Simulation summary

compound	space group	system	functional	remark	surface energy γ [J/m2]
cesium hexafluorogermanate	Fm3̄m	(1 1 0) facet, film thickness 13.0 Å	PBE	-	0.13
B2 TiZn	Pm-3m	(110) surface, 8.8 Å film	PBE	doubtful: it includes the strain energy of another functional's geometry	2.14